DFT results

monoclinic HfO2 (P21/c), Pb dopant on a Hf site, charge -2, atom: Pb with 7 O at 2.25 to 2.55 Å, part of the defect | r2SCAN ΔSCF (remark: such values missed their lab check, which had only other elements; the frozen core may make Pb's shifts too large) | core-level Pb 4f binding-energy shift (relative to Pb on Hf's site at charge 0): -1.77 eV | initial-state part of the Pb 4f shift (relative to Pb on Hf's site at charge 0): -2.01 eV | final-state (screening) part of the Pb 4f shift (relative to Pb on Hf's site at charge 0): 0.24 eV
Ta (P42/mnm), Si migration by the interstitial mechanism | RPBE on r2SCAN geometries (remark: not checked against measurements) | solution energy at the highest saddle (against bulk Si): 2.23 eV
quartz (O2Si) (P3221), P-vacancy pair (P_Si–V_O), charge -1, atom: P with 2 O at 1.67 to 1.68 Å and 1 Si at 2.33 Å, part of the defect | r2SCAN ΔSCF (remark: such values missed their lab check, which had only other elements) | core-level P 2p binding-energy shift (relative to P on Si's site at charge +1): -6.60 eV | initial-state part of the P 2p shift (relative to P on Si's site at charge +1): -5.90 eV | final-state (screening) part of the P 2p shift (relative to P on Si's site at charge +1): -0.70 eV
SiClI3* ⟶ SiI3* + Cl* at the Si-terminated (011) facet of RhSi (MnP structure type, lattice constants b < a < c) | harmonic transition-state theory on optB88-vdW//rev-vdW-DF2 (remark: the same calculation in rev-vdW-DF2 missed its lab check on barriers; the path may rise further; only an estimate, as no saddle converged; a reactant or product has no intact minimum) | log10 of the forward rate constant in s⁻¹ (200 °C): 11.4 | log10 of the forward rate constant in s⁻¹ (300 °C): 11.6 | log10 of the forward rate constant in s⁻¹ (400 °C): 11.7 | log10 of the reaction probability per collision from the gas (300 °C): 0.0
anatase (O2Ti), In interstitial defect, lowest-energy state along the hop path | DFT-HSE06 (remark: not checked against measurements) | relaxation volume (charge +3, Fermi level at the valence band top): 25.2 Å³ | relaxation volume (charge +3, Fermi level at the conduction band bottom): 24.6 Å³
Si0.5Ge0.5(100)(2×1) with two H per dimer (one on each atom), etch step (*Si)Si(OH)3 + H2O(g) + H2O(g) → *SiH + H2O(g) + Si(OH)4(g) (H2O breaking the last Si-Si back bond, with a second H2O as the proton's relay; once the site has reacted with 2 H2O), Si site with initial bond lengths Si–O 1.63, 1.64, 1.65 Å and Si–Si 2.36 Å, 2.36 Å bond cleaved, 1.22 nm² cell | r2SCAN+rVV10 (remark: not checked against measurements; may include the relief of strain in an etched pit; one random arrangement of the alloy) | reaction energy (from the separated reactants to the separated products): -1.14 eV | reaction energy (from the separated reactants to the adsorbed products, before desorption): -1.94 eV | desorption energy of both gaseous products: 0.80 eV
Sn + Hf system (two neutral atoms in free space), lowest-energy electronic solution found, vs. two non-interacting atoms | scalar-relativistic MP2 (remark: not checked against measurements; lacks spin-orbit coupling, which matters here) | interaction energy (1.1 Å apart): 175.7 eV | interaction energy (1.2 Å apart): 115.9 eV | interaction energy (1.3 Å apart): 76.73 eV | interaction energy (1.4 Å apart): 50.60 eV | interaction energy (1.5 Å apart): 33.04 eV | interaction energy (1.6 Å apart): 21.22 eV
amorphous InGaZnO4, Zn atom (bonded to 4 O; 3.68 Å from the defect) at an O vacancy (charge 0; the missing O was bonded to 2 Ga and 1 Zn; nearest metals Ga at 1.4 Å, Ga at 1.5 Å, Zn at 2.8 Å, In at 2.9 Å and In at 3.4 Å) | LAK on r2SCAN geometries (remark: such values missed their lab check; a learned potential made the glass; includes a lasting rearrangement of the glass) | quadrupole coupling C_Q of ⁶⁷Zn: 25.0 MHz
bare Cu(111) substrate, ordered monolayer of the phosphonic acid C12H11O3P (R-PO(OH)2 → RPO3H* + ½ H2, R = biphenyl-4-yl), surface density 5.21 molecules per nm², 2 in each cell | rev-vdW-DF2 (remark: this kind of calculation missed its lab check; such changes were mostly too negative) | change in work function on coating: -1.38 eV
CH2C(CH)OH(a) → CH2COH(a) + CH(a) on the iridium (111) surface | rev-vdW-DF2 | C-C distance in the transition state (breaking bond): 1.85 Å | magnitude of the transition state's imaginary frequency (rigid slab): 452 cm-1 | net Bader charge on the adsorbate in the transition state: -0.30 e | zero-point correction to the forward barrier: -0.07 eV
a Ge vacancy near the interface of pseudomorphic Si0.75Ge0.25 on Si(001), 2.1 Å into the Si0.75Ge0.25 from interface 1, at a site bonded to 4 Si, Fermi level at the VBM of Si0.75Ge0.25, against Ge | DFT-HSE06 (remark: one site in one model; not checked against measurements) | formation energy (charge -2): 5.09 eV
alpha-Al2O3, K interstitial defect | DFT-HSE06 (remark: a lower state may be missing; the carriers may be the host's own; this method missed its lab check on levels) | emission width at 300 K (hole capture at charge 0): 0.83 eV
Pt substituting for one Rh atom at a depth of 5.2 Å in Rh(110) | rev-vdW-DF2 | height of Pt above the clean surface's top atoms: -5.23 Å | displacement of Pt from the lattice site: 0.00 Å | distance from Pt to the nearest Rh: 2.67 Å | Bader charge of Pt: -0.26 e | largest displacement of a host atom: 0.03 Å
layered hexagonal GaN doped with 4.17 cat% Yb, held flat, zero pressure, one Ga46Yb2N48 SQS | HSE06 on r2SCAN+rVV10 geometries (remark: not checked against measurements) | energy relative to the wurtzite phase: 455.7 meV per formula unit
Y + Hf system (two neutral atoms in free space), lowest-energy electronic solution found, vs. two non-interacting atoms | scalar-relativistic r2SCAN (remark: not checked against measurements; lacks spin-orbit coupling, which matters here) | interaction energy (1.1 Å apart): 139.2 eV | interaction energy (1.2 Å apart): 89.34 eV | interaction energy (1.3 Å apart): 57.72 eV | interaction energy (1.4 Å apart): 37.43 eV | interaction energy (1.5 Å apart): 23.90 eV | interaction energy (1.6 Å apart): 14.97 eV
rs-GaN doped with 12.5 cat.% Zn and compensated by V_N on 4.17% of the N sites, zero pressure, one Ga42Zn6N46 SQS | DFT (LDA) (remark: the same calculation in HSE06 missed its lab check) | calculated band gap (counting any defect levels): 0.78 eV